First-principles data

1. fluorinated silica glass (SiOF) at 7 at.% F (simulated as Si$_{36}$F$_{8}$O$_{68}$), reaction Si-O + HF → Si-F + H-O of one molecule with one Si-O bond, attack on Si bonded to 4 O, cleaving one typical 1.62 Å bond to O that bridges 2 Si at 142°: transition-state theory on r²SCAN+rVV10 (remark: not checked against measurements; the glass is a bond-switching model; no tunnelling or back reaction) log10 prefactor (s⁻¹, incl. ZPE term, 900 °C) 11.5
2. amorphous InGaZnO$_{4}$ generated with a cooling rate of 3 K/ps, O atom (bonded to 3 Ga; 3.03 Å from the defect) at an O vacancy (charge 0; the missing O was bonded to 1 In, 1 Ga and 2 Zn; nearest metals Zn at 1.7 Å, Ga at 1.8 Å, Zn at 2.3 Å, In at 2.4 Å and Zn at 2.9 Å): HSE06 on r²SCAN geometries (remark: such values missed their lab check; a learned potential made the glass) ¹⁷O QCC (C_Q) 4.74 MHz
3. CH$_{3}$NC* → CH$_{3}$N* + C* on Mo(321): r²SCAN+rVV10//rev-vdW-DF2 (remark: the same calculation in rev-vdW-DF2 missed its lab check) energy barrier for the surface reaction from the adsorbed initial state 0.84 eV
4. perovskite BaTiO3 with 1 Ti vacancy and 2 O vacancies in 8 formula units, lowest arrangement found, stress-free, space group Cm, pseudocubic axes a ≤ b ≤ c, single domain at 0 K and fixed strain: DFT (PBEsol) (remark: the same calculation in r2SCAN+rVV10 missed its lab check; the cell is polar, so this may be a frozen ferroelectric's response) mean static relative permittivity 71.7, static ε$_{r}$ (E ∥ a) 87.5, static dielectric tensor component ε$_{bb}$ 87.5, static relative permittivity along the c axis 40.2
5. hydrolytic breaking of the Si-Si bond by aqueous acid (H$_{3}$O⁺) in silicon modeled as the cluster Si(SiH$_{3}$)(OH)$_{2}$-SiH$_{3}$, 3 more waters included explicitly, 1 mol dm⁻³ etchant, proceeds directly with no adduct: DLPNO-CCSD(T)/CBS//B3LYP-D4 plus ωB97M-V/SMD solvation (remark: this method missed its lab check; the change with temperature is unreliable; probably too high, as the hydronium must stay beside the bond) log10 of the pseudo-first-order Eyring rate constant per bond in s⁻¹ at 80 °C and 1 mol/L etchant -11.1, log10 of the pseudo-first-order Eyring rate constant per bond in s⁻¹ at 160 °C and 1 mol/L etchant -8.7
6. amorphous InGaZnO_x (In/Ga/Zn molar ratio 2/1/1), O atom (bonded to 3 In and 1 Zn; 3.23 Å from the defect) at an O vacancy holding one H (charge -1; as H on metal; the missing O was bonded to 1 In and 2 Ga; nearest metals Ga at 1.8 Å, In at 2.1 Å, Ga at 2.7 Å, In at 3.2 Å and Zn at 3.3 Å): HSE06 on r²SCAN geometries (remark: such values missed their lab check; a learned potential made the glass; it may ionize in a larger cell; metals trap two of the electrons, and in HSE06 such forms are almost never as stable as charge +1; includes a lasting rearrangement of the glass) ¹⁷O QCC (C_Q) 2.48 MHz
7. hydroxylated monoclinic-phase HfO$_{2}$($\bar{1}$11) with a terminal OH density of 2.3 nm⁻², a bridging OH density of 2.3 nm⁻² and 2.3 H$_{2}$O per nm², etch step *Hf + *OH + HF(g) + HF(g) → *Hf-F + HF(g) + H2O(g) (HF turning OH into H2O, with a second HF as the proton's relay), 1.31 nm² supercell: r²SCAN+rVV10 (remark: not checked against measurements; the product is barely a minimum) reaction energy to the adsorbed products, referenced to the separated reactants, excluding desorption -2.44 eV
8. Ni–Os pair (neutral atoms, isolated), lowest electronic state found, relative to the separated-atom limit: scalar-relativistic ωB97M-V (remark: not checked against measurements) interaction energy at a separation of 0.35 Å 7547.2 eV, interaction energy at a separation of 0.4 Å 5090.5 eV, interaction energy at a separation of 0.45 Å 3557.5 eV, interaction energy at a separation of 0.5 Å 2553.5 eV, interaction energy at a separation of 0.6 Å 1361.2 eV, interaction energy at a separation of 0.7 Å 734.1 eV